Simulation summary

When LaPd2Ga (Pnma) (r2SCAN structure, axes c < b < a) is calculated with PBEsol + Boltzmann transport with a constant mean free path (remark: the same calculation in r2SCAN missed its lab check; a component's sign depends on the scattering that is assumed), the ordinary weak-field Hall coefficient at 295 K (negative if electron-like) (field along a) is 3.00 ×10⁻¹⁰ m³/C, the ordinary weak-field Hall coefficient at 295 K (negative if electron-like) (field along b) is -2.63 ×10⁻¹⁰ m³/C, the ordinary weak-field Hall coefficient at 295 K (negative if electron-like) (field along c) is 0.433 ×10⁻¹⁰ m³/C and the ordinary weak-field Hall coefficient at 295 K (negative if electron-like) (averaged over directions) is 0.268 ×10⁻¹⁰ m³/C.
We ran HISS + transition-state theory with a kT/h prefactor on missing O atom near the interface of amorphous HfO2 with amorphous In3GaZn2O8 (1.2 Å into the amorphous In3GaZn2O8 from interface 1, total charge 0, reaction: the O vacancy + H2 → 2 H on its cations) (remark: one path at one site in one model; not checked against measurements) and found that its log10 of the zero-point-corrected forward rate per second (at 125 °C) is 0.8, its log10 of the zero-point-corrected forward rate per second (at 400 °C) is 6.0, its log10 of the zero-point-corrected reverse rate per second (at 125 °C) is -8.1 and its log10 of the zero-point-corrected reverse rate per second (at 400 °C) is 0.7.